crystal, symmetry, theory, remark, result
PdPtOCl2, "C2/c, monoclinic", DFT (r2SCAN), doubtful, mean electron effective mass 1.66 electron masses
BaSr2Cu3As3, "R32, rhombohedral", DFT (r2SCAN), -, volume 23.4 Å³ per atom